Computed values

| Compound | Symmetry | System | Method | Remark | Surface energy σ [J/m2] |
|---|---|---|---|---|---|
| monoclinic TiTaO₄ | P2/c, monoclinic | (001)-oriented surface, 5.0 Å film | HSE06 hybrid DFT | doubtful: it includes the strain energy of another functional's geometry | 1.34 |